First-principles data

RPBE gives volume diffusion of Zn in fcc Cu (remark: the same calculation in r2SCAN missed its lab check) an overall diffusion activation energy (migration plus any defect formation) of 1.64 eV.